Calculated properties

When ordered In<sub>0.75</sub>Ga<sub>0.25</sub>Te<sub>0.5</sub>S<sub>0.5</sub> (#156) ((0001) biaxial strain, ε = +1.5%) is calculated with r2SCAN, the electron effective mass m* is 0.14 m_0.
We ran PBEsol on ZrPbSr<sub>2</sub>O<sub>6</sub> (#123) (remark: without LO-TO splitting) and found that its maximum zone-center phonon frequency (no LO-TO splitting) is 749 cm-1.